First-principles data

When the neutral iridium self-interstitial in Ir2HgO6 (P-31m) (27 atoms per supercell) is calculated with r2SCAN (remark: doubtful: two programs disagree under PBEsol), the total spin moment m_s of the cell is 2.315 μB.

We ran TASK on a substitutional arsenic impurity at the oxygen site (site 3 of 4) in Li2B4O7 (I4_1cd) (substituted fraction x = 1/28) and found that its total spin moment m_s of the cell is 0.998 μB and its largest atomic spin magnetic moment is 0.421 μB.

We ran LDA on neutral hydrogen in an interstitial position in Cs2NaYCl6 (Fm-3m) (30 atoms per supercell) and found that its total spin moment m_s of the cell is 1 μB and its largest atomic spin magnetic moment is 0.668 μB.

We ran HSE06 on a neutral missing iron atom (site 3 of 3) in ZrFe12 (Immm) (26 atoms per supercell) and found that its total spin moment m_s of the cell is 61.22 μB and its largest atomic spin magnetic moment is 3.108 μB.

We ran PBEsol on a neutral missing magnesium atom (site 1 of 2) in Mg2Cd2Zn3O7 (R3m) (42 atoms per supercell) (remark: doubtful: the moment doesn't fit the electron count, so bands are partly filled on this k-mesh) and found that its total spin moment m_s of the cell is 1.757 μB and its largest atomic spin magnetic moment is 0.298 μB.

When Mo substituting for Ga in Ga2Te5 (I4/m) (1 in 8) is calculated with vdW-DF2, the total spin moment m_s of the cell is 0.992 μB and the largest atomic spin magnetic moment is 0.700 μB.

We ran PBEsol on a neutral missing aluminum atom (site 3 of 5) in Ga3Al5As8 (Pm) (32 atoms per supercell) (remark: doubtful) and found that its total spin moment m_s of the cell is 0.197 μB and its largest atomic spin magnetic moment is 0.022 μB.

We ran PBEsol on Hg substituting for Al (site 1 of 2) in InGaAl2S6 (R3) (1 in 6) (remark: doubtful: the moment doesn't fit the electron count, so bands are partly filled on this k-mesh) and found that its total spin moment m_s of the cell is 0.750 μB and its largest atomic spin magnetic moment is 0.057 μB.